First-principles data

Formula; Functional; Shortest Mo-Mo contact [angstrom]
the Σ11 (554)/(-1-18)[1-10] asymmetric tilt grain boundary in bcc Mo; r²SCAN; 2.40